HSE run on missing O atom near the interface of Al2O3 on In0.5Ga0.5As(001) terminated by cations, 3.3 Å into the amorphous Al2O3 from interface 2, the lower cation-terminated (001) face of In0.5Ga0.5As against Al2O3, at a site bonded to 3 Al (remark: one site in one model) finished: spin-only total magnetic moment of the supercell, charge state +2 = 0.00 μB, minimum aluminum–aluminum separation across the vacancy in the +2 charge state = 4.12 Å
HSE06+D3(BJ) run on an O vacancy near the interface of amorphous HfO2 on monolayer WS2, 4.2 Å into the amorphous HfO2 from interface 1, at a site bonded to 3 Hf (remark: one site in one model) finished: spin-only total magnetic moment of the supercell, charge state 0 = 0.00 μB, minimum hafnium–hafnium separation across the vacancy in the 0 charge state = 3.42 Å
HSE run on an adatom of Se on free-standing monolayer 1T-SnSe2 (remark: such sites, shapes and spins missed their lab check) finished: total spin magnetization for charge state +2 = 0.0 μB, total spin magnetization for charge state +1 = 1 μB, total spin magnetization for charge state 0 = 0.0 μB
HSE run on C DB (three Si back bonds) with the DB atom replaced by N near the interface of SiO2 on the (0001) and (000-1) faces of 4H-SiC, 0.9 Å into the 4H-SiC from interface 2, the C face, (000-1), of 4H-SiC against SiO2 (remark: one site in one model) finished: spin-only total magnetic moment of the supercell, charge state 0 = 0.00 μB, nearest-neighbor distance of the N atom, to Si, charge state 0 = 1.766 Å, IAO atomic charge of N for the defect in charge state 0 = -1.04 e
HSE run on near-interfacial V_O defect with one N atom added, a-SiO2 on a-InGaZnO4, model #2, 0.5 Å into the amorphous InGaZnO4 from interface 1 (remark: one site in one model) finished: spin-only total magnetic moment of the supercell, charge state +1 = 0.00 μB, nearest-neighbor distance of the N atom, to O, charge state +1 = 1.638 Å, IAO atomic charge of N for the defect in charge state +1 = -0.91 e
HSE run on interstitial O atom in the vicinity of the a-Al2O3/a-InGaZn4O7 interface, 0.3 Å into the amorphous Al2O3 from interface 2, bonded to 1 Al + 1 O at charge 0, bonded to 2 Al + 1 Ga at charge -2 (remark: one site in one model) finished: spin-only total magnetic moment of the supercell, charge state 0 = 0.00 μB, nearest-neighbour distance of the O atom (O–O), q = 0 = 1.459 Å, IAO atomic charge of O for the defect in charge state 0 = -0.51 e
HSE run on an adatom of K on free-standing monolayer 2H-WSe2 (remark: a carrier spreads over the cell; such sites, shapes and spins missed their lab check) finished: total spin magnetization for charge state 0 = 1 μB, dNN(K–Se), q = 0 = 3.23 Å, K height above the top atomic layer in charge state 0 = 2.58 Å, QB(K) at q = 0 = 0.89 e
HSE run on vanadium on Mo's site in free-standing monolayer MoS2 (2H) under 4% biaxial tension (remark: such sites, shapes and spins missed their lab check) finished: total spin magnetization for charge state +1 = 0.0 μB, dNN(V–S), q = +1 = 2.37 Å, total spin magnetization for charge state 0 = 1 μB, dNN(V–S), q = 0 = 2.40 Å, QB(V) at q = 0 = 1.50 e, total spin magnetization for charge state -1 = 0.0 μB